| crystal | space group | method | result |
|---|---|---|---|
| Sr2NbVO6 | I4/m | r2SCAN+U | 1D u<sub>rms</sub>(Sr) at 298 K 0.085 Å; 1D u<sub>rms</sub>(Nb) at 298 K 0.054 Å; 1D u<sub>rms</sub>(V) at 298 K 0.055 Å; 1D u<sub>rms</sub>(O) at 298 K 0.087 Å |
| CaY2Te4 | Imma | r2SCAN+rVV10 | 1D u<sub>rms</sub>(Ca) at 298 K 0.109 Å; 1D u<sub>rms</sub>(Y) at 298 K 0.103 Å; 1D u<sub>rms</sub>(Te) at 298 K 0.104 Å |
| A15 Zr<sub>3</sub>Au | - | r2SCAN meta-GGA | 1D u<sub>rms</sub>(Zr) at 298 K 0.078 Å; 1D u<sub>rms</sub>(Au) at 298 K 0.077 Å |
| MnThSe<sub>3</sub> | Cmcm, orthorhombic | r2SCAN meta-GGA | 1D u<sub>rms</sub>(Mn) at 298 K 0.135 Å; 1D u<sub>rms</sub>(Th) at 298 K 0.088 Å; 1D u<sub>rms</sub>(Se) at 298 K 0.091 Å |
| LaAcO2Te | I4mm | r2SCAN meta-GGA | 1D u<sub>rms</sub>(La) at 298 K 0.079 Å; 1D u<sub>rms</sub>(Ac) at 298 K 0.077 Å; 1D u<sub>rms</sub>(O) at 298 K 0.088 Å; 1D u<sub>rms</sub>(Te) at 298 K 0.102 Å |
| GeSiTe<sub>3</sub> | P-31m, trigonal | r2SCAN+rVV10 | 1D u<sub>rms</sub>(Ge) at 298 K 0.135 Å; 1D u<sub>rms</sub>(Si) at 298 K 0.115 Å; 1D u<sub>rms</sub>(Te) at 298 K 0.120 Å |
| ferroelectric cesium dihydrogen phosphate | - | r2SCAN meta-GGA | 1D u<sub>rms</sub>(Cs) at 298 K 0.168 Å; 1D u<sub>rms</sub>(H) at 298 K 0.189 Å; 1D u<sub>rms</sub>(P) at 298 K 0.145 Å; 1D u<sub>rms</sub>(O) at 298 K 0.194 Å |
| Zn<sub>2</sub>Ge<sub>2</sub>As<sub>3</sub>P | C2, monoclinic | r2SCAN meta-GGA | 1D u<sub>rms</sub>(Zn) at 298 K 0.103 Å; 1D u<sub>rms</sub>(Ge) at 298 K 0.087 Å; 1D u<sub>rms</sub>(As) at 298 K 0.087 Å; 1D u<sub>rms</sub>(P) at 298 K 0.087 Å |
| Mg<sub>6</sub>HfO<sub>8</sub> | Fm-3m, cubic | r2SCAN meta-GGA | 1D u<sub>rms</sub>(Mg) at 298 K 0.074 Å; 1D u<sub>rms</sub>(Hf) at 298 K 0.054 Å; 1D u<sub>rms</sub>(O) at 298 K 0.068 Å |
| SrTa2O6 | Pnma | r2SCAN meta-GGA | 1D u<sub>rms</sub>(Sr) at 298 K 0.080 Å; 1D u<sub>rms</sub>(Ta) at 298 K 0.060 Å; 1D u<sub>rms</sub>(O) at 298 K 0.077 Å |
| K<sub>3</sub>ScP<sub>2</sub> | Ibam, orthorhombic | r2SCAN+rVV10 | 1D u<sub>rms</sub>(K) at 298 K 0.178 Å; 1D u<sub>rms</sub>(Sc) at 298 K 0.107 Å; 1D u<sub>rms</sub>(P) at 298 K 0.124 Å |
| monoclinic NbTe2 | C2/m | r2SCAN+rVV10 | 1D u<sub>rms</sub>(Nb) at 298 K 0.093 Å; 1D u<sub>rms</sub>(Te) at 298 K 0.093 Å |
| B<sub>8</sub>O | Pm, monoclinic | r2SCAN meta-GGA | 1D u<sub>rms</sub>(B) at 298 K 0.056 Å; 1D u<sub>rms</sub>(O) at 298 K 0.055 Å |
| Sr<sub>2</sub>CrO<sub>4</sub>Cl | Pbcm, orthorhombic | r2SCAN+U | 1D u<sub>rms</sub>(Sr) at 298 K 0.092 Å; 1D u<sub>rms</sub>(Cr) at 298 K 0.076 Å; 1D u<sub>rms</sub>(Cl) at 298 K 0.139 Å; 1D u<sub>rms</sub>(O) at 298 K 0.098 Å |
| Magnéli phase V<sub>5</sub>O<sub>9</sub> | P-1, triclinic | r2SCAN+U | 1D u<sub>rms</sub>(V) at 298 K 0.063 Å; 1D u<sub>rms</sub>(O) at 298 K 0.074 Å |
| HfCoGa | P-62m, hexagonal | r2SCAN meta-GGA | 1D u<sub>rms</sub>(Hf) at 298 K 0.067 Å; 1D u<sub>rms</sub>(Co) at 298 K 0.069 Å; 1D u<sub>rms</sub>(Ga) at 298 K 0.073 Å |
| Pd<sub>2</sub>Se<sub>3</sub> | Cmcm, orthorhombic | r2SCAN+rVV10 | 1D u<sub>rms</sub>(Pd) at 298 K 0.114 Å; 1D u<sub>rms</sub>(Se) at 298 K 0.119 Å |
| lithium pyroarsenate (Li<sub>4</sub>As<sub>2</sub>O<sub>7</sub>) | P-1, triclinic | r2SCAN meta-GGA | 1D u<sub>rms</sub>(Li) at 298 K 0.113 Å; 1D u<sub>rms</sub>(As) at 298 K 0.080 Å; 1D u<sub>rms</sub>(O) at 298 K 0.103 Å |
| ScCrV<sub>2</sub>O<sub>6</sub> | P1, triclinic | r2SCAN+U | 1D u<sub>rms</sub>(Sc) at 298 K 0.064 Å; 1D u<sub>rms</sub>(Cr) at 298 K 0.057 Å; 1D u<sub>rms</sub>(V) at 298 K 0.059 Å; 1D u<sub>rms</sub>(O) at 298 K 0.069 Å |
| LiUN<sub>2</sub> | I4<sub>1</sub>/amd, tetragonal | r2SCAN meta-GGA | 1D u<sub>rms</sub>(Li) at 298 K 0.125 Å; 1D u<sub>rms</sub>(U) at 298 K 0.055 Å; 1D u<sub>rms</sub>(N) at 298 K 0.083 Å |
| Y2TeSe2 | Immm | r2SCAN+rVV10 | 1D u<sub>rms</sub>(Y) at 298 K 0.096 Å; 1D u<sub>rms</sub>(Te) at 298 K 0.165 Å; 1D u<sub>rms</sub>(Se) at 298 K 0.097 Å |
| CuTaO<sub>3</sub> | C2/m, monoclinic | r2SCAN meta-GGA | 1D u<sub>rms</sub>(Cu) at 298 K 0.114 Å; 1D u<sub>rms</sub>(Ta) at 298 K 0.082 Å; 1D u<sub>rms</sub>(O) at 298 K 0.105 Å |
| Zr3Zn3C | Fd-3m | r2SCAN meta-GGA | 1D u<sub>rms</sub>(Zr) at 298 K 0.066 Å; 1D u<sub>rms</sub>(Zn) at 298 K 0.080 Å; 1D u<sub>rms</sub>(C) at 298 K 0.070 Å |
| YAg<sub>2</sub>F<sub>5</sub> | Pnma, orthorhombic | r2SCAN meta-GGA | 1D u<sub>rms</sub>(Ag) at 298 K 0.133 Å; 1D u<sub>rms</sub>(Y) at 298 K 0.105 Å; 1D u<sub>rms</sub>(F) at 298 K 0.140 Å |
| La<sub>5</sub>V<sub>2</sub>O<sub>12</sub> | C2, monoclinic | r2SCAN+U | 1D u<sub>rms</sub>(La) at 298 K 0.071 Å; 1D u<sub>rms</sub>(V) at 298 K 0.074 Å; 1D u<sub>rms</sub>(O) at 298 K 0.089 Å |
| Ba<sub>2</sub>Mg<sub>2</sub>CuP<sub>3</sub> | P6<sub>3</sub>/mmc, hexagonal | r2SCAN meta-GGA | 1D u<sub>rms</sub>(Ba) at 298 K 0.094 Å; 1D u<sub>rms</sub>(Mg) at 298 K 0.093 Å; 1D u<sub>rms</sub>(Cu) at 298 K 0.109 Å; 1D u<sub>rms</sub>(P) at 298 K 0.087 Å |
| sodium chloride (NaCl) | - | r2SCAN meta-GGA | 1D u<sub>rms</sub>(Na) at 298 K 0.140 Å; 1D u<sub>rms</sub>(Cl) at 298 K 0.128 Å |
| Ba<sub>3</sub>CaIrO<sub>6</sub> | R-3c, rhombohedral | r2SCAN meta-GGA | 1D u<sub>rms</sub>(Ba) at 298 K 0.081 Å; 1D u<sub>rms</sub>(Ca) at 298 K 0.076 Å; 1D u<sub>rms</sub>(Ir) at 298 K 0.060 Å; 1D u<sub>rms</sub>(O) at 298 K 0.087 Å |
| RhHg2 | P4/mmm | r2SCAN meta-GGA | 1D u<sub>rms</sub>(Rh) at 298 K 0.080 Å; 1D u<sub>rms</sub>(Hg) at 298 K 0.106 Å |
| perovskite potassium copper fluoride | I4/mcm, tetragonal | r2SCAN meta-GGA | 1D u<sub>rms</sub>(K) at 298 K 0.124 Å; 1D u<sub>rms</sub>(Cu) at 298 K 0.084 Å; 1D u<sub>rms</sub>(F) at 298 K 0.128 Å |
| alpha-zinc borate phosphate | - | r2SCAN meta-GGA | 1D u<sub>rms</sub>(Zn) at 298 K 0.092 Å; 1D u<sub>rms</sub>(B) at 298 K 0.081 Å; 1D u<sub>rms</sub>(P) at 298 K 0.074 Å; 1D u<sub>rms</sub>(O) at 298 K 0.096 Å |
| sillenite-type bismuth silicon oxide | - | r2SCAN meta-GGA | 1D u<sub>rms</sub>(Bi) at 298 K 0.099 Å; 1D u<sub>rms</sub>(Si) at 298 K 0.091 Å; 1D u<sub>rms</sub>(O) at 298 K 0.113 Å |